Calculations on a random alloy of SrxBa1−xBi2Ta2O9 (x = 0.75) [I4/mmm, #139] with DFT (r2SCAN) (remark: The cell didn't keep the structure that is given, since the atoms of one kind of site moved 0.44 Å together, so its values are those of a distorted form) yield a mean Sr–O bond distance in the given structure of 2.76 Å and a mean Ba–O bond distance in the given structure of 2.80 Å.

Calculations on a random alloy of In0.938Mo0.062P [F-43m] with r2SCAN+rVV10 yield a cell volume per atom of 25.2 Å3/atom.

Calculations on diffusion of interstitial Ni in rhombohedral LaAlO3 (+1 charge state, unpaired electrons: 1) with hybrid DFT (HSE06) yield a 3D migration barrier of 1.97 eV.

Calculations on interstitial W in 4H-SiC [P63mc] (in the growth that favours it most) with r2SCAN with HSE06 band edges yield a defect formation energy at the valence band maximum (q = +5) of 7.00 eV, a defect formation energy at the valence band maximum (q = +4) of 6.13 eV, a defect formation energy at the valence band maximum (q = +3) of 6.37 eV, a defect formation energy at the valence band maximum (q = +2) of 7.08 eV, a defect formation energy at the valence band maximum (q = +1) of 8.45 eV and a defect formation energy at the valence band maximum (q = 0) of 10.49 eV.

With DFT (r2SCAN), we obtain for the FeGaAl (010) surface [Pmmm, #47] (outermost layer half a plane of Ga, subsurface FeAl) an out-of-plane displacement of outer gallium atoms (positive away from the slab centre) of 0.16 Å.

With DFT (r2SCAN), we obtain for the (100) surface of Li2GeO3 [Cmc21] (ending in Li over O, from the bulk band edges) an electron affinity of 2.03 eV.

Calculations on Ag migration by the interstitial mechanism in HfSiO4 [I41/amd] (zircon-type, charge +1) with DFT (r2SCAN) yield a barrier to migration in the [0 0 1] direction of 0.03 eV and a three-dimensional diffusion barrier (upper limit) of 2.70 eV.

With hybrid DFT (HSE06), we obtain for the ordered ZnSnAs0.5P1.5 (110) surface [C2, #5] (outermost layer half a plane of Zn, subsurface P, from the bulk band edges) an electron affinity of 3.89 eV.

Calculations on the long-period superstructure epsilon-Cu3Sn (110) surface (outermost layer half a plane of Cu, subsurface Cu (out of CuSn), CuSn, 2 Cu, Sn (out of CuSn), half a plane of Cu and CuSn) with DFT (r2SCAN) yield an out-of-plane displacement of outer copper atoms (positive away from the slab centre) of -0.34 Å.

With r2SCAN+rVV10 with HSE06 band edges, we obtain for Cr substituting for Mg in MgCd2Se2S [Cmc2_1, #36] a charge-state transition level (2+/1+) referenced to the VBM of 0.29 eV, a charge-state transition level (2+/1+) under the CBM of 2.18 eV, a charge-state transition level (1+/0) referenced to the VBM of 1.20 eV, a charge-state transition level (1+/0) under the CBM of 1.26 eV, a charge-state transition level (0/1−) referenced to the VBM of 2.42 eV and a charge-state transition level (0/1−) under the CBM of 0.05 eV.

With DFT (r2SCAN), we obtain for the ZrMn4Al (110) surface [F-43m, #216] (outermost layer 2 Mn, subsurface ZrMn2Al) a WF of 3.77 eV.

Calculations on interstitial Na in NaErS2 [R-3m] with r2SCAN with HSE06 band edges (remark: 4f levels left out) yield a charge-state transition level (1+/0) referenced to the VBM of 3.20 eV and a charge-state transition level (1+/0) under the CBM of 0.05 eV.